Simulation summary

| Formula | Space group | Case | Functional | Remark | Surface formation energy [J/m^2] |
|---|---|---|---|---|---|
| Ti2Si | I4/mcm | (211) surface | r2SCAN | - | 2.30 |
| Sn4PoSe3 | Pm-3m | (210) surface | r2SCAN+rVV10 | perhaps lowered by a distortion | 0.29 |
| BiPoONF<sub>2</sub> | Pmm2 | (001) face | r2SCAN | - | 0.13 |
| ordered Mg<sub>0.75</sub>Hg<sub>0.25</sub>O | Pmn2<sub>1</sub> | (120) face | r2SCAN | - | 1.15 |
| Ru<sub>5</sub>PdGa<sub>6</sub> | Immm | (101) face | r2SCAN | - | 2.06 |
| KCu2F6 | Ima2 | (112) surface | r2SCAN+rVV10 | - | 0.57 |
| Li<sub>2</sub>Mn<sub>2</sub>GaTe<sub>5</sub> | C2 | (211) face | r2SCAN | - | 0.32 |
| Cu<sub>2</sub>RhIrRe<sub>2</sub>S<sub>8</sub> | I-4 | (100) face | r2SCAN | - | 0.89 |
| Mg<sub>2</sub>Si<sub>2</sub>AsP<sub>3</sub> | C2 | (11-1) face | r2SCAN | - | 0.86 |
| VMo | Imma | (001) face | r2SCAN | - | 2.90 |
| V<sub>4</sub>CP<sub>2</sub> | P-62m | (21-30) face | r2SCAN | - | 2.34 |
| ZrNb<sub>3</sub>Fe<sub>8</sub> | P-4m2 | (112) face | r2SCAN | - | 2.63 |
| ScIr<sub>6</sub>SnB | F-43m | (110) face | r2SCAN | - | 2.38 |
| AlBrF<sub>4</sub> | P2<sub>1</sub>/c | (101) face | r2SCAN | - | 0.37 |
| Gd2CrNiSi4 | Pmmn | (100) surface | r2SCAN | - | 1.68 |
| Ni<sub>2</sub>RhIn<sub>3</sub> | Cmmm | (001) face, nonmagnetic calculation | r2SCAN | - | 1.28 |
| Sc<sub>3</sub>GeSe<sub>2</sub> | Immm | (105) face | r2SCAN | - | 0.74 |
| CrSCl | I4<sub>1</sub>/a | (112) face | r2SCAN+rVV10 | - | 0.65 |
| LiTi<sub>2</sub>Te<sub>4</sub> | R-3m | (10-17) face | r2SCAN+rVV10 | - | 0.45 |
| ordered Mg<sub>0.5</sub>Hg<sub>0.5</sub>Se | I-42d | (102) face | r2SCAN+rVV10 | - | 0.46 |
| Co2Zn2Al | I4/mmm | (001) surface | r2SCAN+rVV10 | - | 1.14 |
| Mn<sub>4</sub>Pd | I4/m | (121) face | r2SCAN | - | 1.67 |
| CuReN2 | P63/mmc | (10-13) surface | r2SCAN | - | 2.46 |
| In<sub>2</sub>Ge<sub>2</sub>Te | I4<sub>1</sub>/amd | (114) face | r2SCAN+rVV10 | - | 0.67 |
| CuZnGaS<sub>3</sub> | I2<sub>1</sub>2<sub>1</sub>2<sub>1</sub> | (015) face | r2SCAN | may be polar | 0.64 |
| rhombohedral perovskite CsGeBr<sub>3</sub> | - | (11-20) face | r2SCAN+rVV10 | - | 0.18 |
| PtHg | P4/n | (001) surface | r2SCAN | - | 0.75 |
| NaFeS<sub>2</sub> | I-42d | (101) face | r2SCAN | - | 0.47 |
| CaNiGe<sub>2</sub>O<sub>6</sub> | C2/c | (010) face | r2SCAN | - | 0.94 |
| Ti<sub>3</sub>BeO | Cmcm | (001) face | r2SCAN | - | 2.34 |
| Mn3FeIr2 | Imma | (114) surface | r2SCAN | - | 2.29 |
| TiW7 | P4/mmm | (112) surface | r2SCAN | - | 3.40 |